DFT results

* Hg₂TiI₆ (P1̄): vdW-DF3-opt2 formation energy -0.46 eV/atom
* LaOS (Cmce): r²SCAN bulk modulus 93 GPa